## orthorhombic Al4PAs2Sb in Pmm2, -1% uniaxial deformation along [001]
GFN1-xTB (tight binding) results
strain energy: 0.340 meV atom⁻¹
applied uniaxial stress (σ > 0 for tension): -0.479 GPa

## tetragonal InSc2AlN4 in P-4m2, (001) biaxial strain, ε_∥ = +1.5%, ε_⊥ = 0
DFT (PBEsol) results
strain energy: 5.880 meV atom⁻¹
average in-plane stress (σ_xx + σ_yy)/2 (tensile > 0): 4.744 GPa

## cubic LaAlO3 in Pm-3m, strained +0.75% in shear between [110] and [001]
optB88-vdW results
strain energy: 0.324 meV atom⁻¹
shear component of the stress tensor: 1.250 GPa

## tetragonal ordered PbS0.25Se0.75 in I4/mmm, +2.25% axial strain along [001] at fixed cross-section
DFT (PBEsol) results
strain energy: 5.400 meV atom⁻¹
applied uniaxial stress (σ > 0 for tension): 2.683 GPa

## Pb2STe in R-3m, +0.5% biaxial strain in the (11-20) plane
DFT (PBEsol) results
strain energy: 0.417 meV atom⁻¹
average in-plane stress (σ_xx + σ_yy)/2 (tensile > 0): 0.475 GPa

## LiPd2FeO4 in C2/m, +2% biaxial strain in the (010) plane
PET-OMat-S (machine-learned potential) results
strain energy: 7.784 meV atom⁻¹
average in-plane stress (σ_xx + σ_yy)/2 (tensile > 0): 5.390 GPa

## BaTiSi3O9 in P-6c2, +0.5% biaxial strain in the (10-10) plane
rigid-ion Morse (force field) results
strain energy: 0.495 meV atom⁻¹
average in-plane stress (σ_xx + σ_yy)/2 (tensile > 0): 1.143 GPa

## rhombohedral ordered Cd0.5Zn0.5O in R3m, strained +2.25% in shear between [11-20] and [0001]
DFT (PBE) results
remark: doubtful: it includes the strain energy of another functional's geometry
strain energy: 0.360 meV atom⁻¹

## orthorhombic YTlBr4 in Cmmm, +0.75% uniaxial deformation along [001]
DFT (PBEsol) results
strain energy: 0.151 meV atom⁻¹
applied uniaxial stress (σ > 0 for tension): 0.195 GPa

## monoclinic HfZrSn2Se8 in C2, ε_biax = -2% in the (010) plane
PET-MAD-S 1.6+D3(BJ) (machine-learned potential) results
strain energy: 0.870 meV atom⁻¹
average in-plane stress (σ_xx + σ_yy)/2 (tensile > 0): -0.228 GPa

## Sn2GeSi5 in R3m, +2% biaxial strain in the (100) plane
PET-OMat-S (machine-learned potential) results
strain energy: 8.290 meV atom⁻¹
average in-plane stress (σ_xx + σ_yy)/2 (tensile > 0): 2.649 GPa

## 27R-SiC, -1.6% uniaxial deformation along [11-20]
PET-MAD-S 1.6 (machine-learned potential) results
strain energy: 3.617 meV atom⁻¹
applied uniaxial stress (σ > 0 for tension): -7.057 GPa

## Ba2TiSnO6 in P4/mmm, +2% biaxial strain in the (001) plane
BLYP results
strain energy: 8.675 meV atom⁻¹
average in-plane stress (σ_xx + σ_yy)/2 (tensile > 0): 4.613 GPa

## trigonal InGa5As6 in P3m1, -3% axial strain along [0001] at fixed cross-section
r2SCAN meta-GGA results
strain energy: 11.03 meV atom⁻¹
applied uniaxial stress (σ > 0 for tension): -5.100 GPa

## trigonal Te, ε_biax = +1.6% in the (0001) plane
PBE+D3(BJ) results
strain energy: 1.929 meV atom⁻¹
average in-plane stress (σ_xx + σ_yy)/2 (tensile > 0): 0.602 GPa

## tetragonal Ba2ZrPbO6 in P4/mmm, -1% uniaxial deformation along [110]
DFT (PBEsol) results
strain energy: 1.036 meV atom⁻¹
applied uniaxial stress (σ > 0 for tension): -2.033 GPa

## monoclinic BaSrSb4O12 in P2/m, ε_biax = -1.5% in the (001) plane
DFT (PBE) results
strain energy: 6.013 meV atom⁻¹
average in-plane stress (σ_xx + σ_yy)/2 (tensile > 0): -3.932 GPa

## Ti3AlC2 MAX phase, ε_biax = -2% in the (0001) plane
PET-OMAD-S (machine-learned potential) results
strain energy: 11.71 meV atom⁻¹
average in-plane stress (σ_xx + σ_yy)/2 (tensile > 0): -7.766 GPa

## tetragonal Mn2Sb, -1.5% uniaxial deformation along [001]
DFT (PBE) results
remark: doubtful
strain energy: 1.392 meV atom⁻¹

## tetragonal Pb2SnS2Se in I4mm, +1.5% axial strain along [100] at fixed cross-section
DFT (PBEsol) results
strain energy: 1.649 meV atom⁻¹
applied uniaxial stress (σ > 0 for tension): 1.395 GPa

## HfSTe, sheet, +1% biaxial strain in its plane
MS2 results
strain energy: 0.970 meV atom⁻¹
mean normal membrane stress (tension positive): 0.698 N/m

## TiVO3 in R3c, -2.4% biaxial strain in the (11-20) plane, other dimensions held
DFT (PBE) results
remark: doubtful
strain energy: 6.538 meV atom⁻¹

## P-AuBr, -0.75% uniaxial deformation along [100]
PBE+D3(BJ) results
strain energy: 0.071 meV atom⁻¹
applied uniaxial stress (σ > 0 for tension): -0.139 GPa

## rhombohedral Sc2InGaO6 in R3, (0001) biaxial strain, ε_∥ = +1.5%, ε_⊥ = 0
DFT-LDA results
strain energy: 7.692 meV atom⁻¹
average in-plane stress (σ_xx + σ_yy)/2 (tensile > 0): 7.127 GPa